DFT-PBEsol run on RuNi (11-20) (space group #156), 5.3 Å film finished: surface energy = 3.1 J/m2
DFT-PBEsol run on Ca2VN3 (space group Cmc21), C substituting for N (4-fold site), 1 in 18 finished: net spin moment of the cell = 1 μB, largest spin moment on one atom = 0.309 μB